cubic AlAs, under biaxial strain of -0.75% in the (001) plane; DFT-r2SCAN; calculated band gap: 1.74 eV [lab value: unstrained AlAs (zinc blende, F-43m): band gap = 2.2 eV (300 K)]
Ba4BiTe2I (#139); DFT (LDA); harmonic mean of the directional hole effective masses: 0.308 m₀
SrMgPtGe2 (I-4m2), +0.75% biaxial strain in the (001) plane; HSE12; calculated band gap: 0.00 eV
AlVO4 (#216), under biaxial strain of -1% in the (001) plane; DFT-r2SCAN; softest optical mode frequency at q = 0 (negative if unstable): -53.51 cm⁻¹
SrAg5 (#216); MS-B86bl; N(E) within ~0.4 eV of EF: 0.430 states/eV per atom
full-Heusler VRu2Si; DFT-HSE06 (remark: not the ground state); highest spin magnetic moment among all atomic sites: 1.127 μB
ScBa2TaO6 (#38); DFT-PBEsol (remark: doubtful); harmonic mean of the directional hole effective masses: 1.672 m₀
MgZn3STe2Se (#25); DFT-PBEsol; electron band mass: 0.13 m₀
MgZnGe2As4 (#7); PET-OMat-S (machine-learned potential); shear sound speed (polycrystalline): 2.535 km/s; Debye characteristic temperature from elastic data: 288.7 K
In3Ga2P2Sb3 (C2), -0.8% biaxial strain in the (010) plane; MACE-MPA-0 (machine-learned potential); softest optical mode frequency at q = 0 (negative if unstable): 59.04 cm⁻¹
Tl2PbI4 (#12); MN12-SX; calculated band gap: 2.87 eV
ScS (#187); HSE12+SOC; N(E) within ~0.2 eV of EF: 1.019 states/eV per atom; Fermi velocity averaged over the Fermi surface: 3.071 10⁵ m/s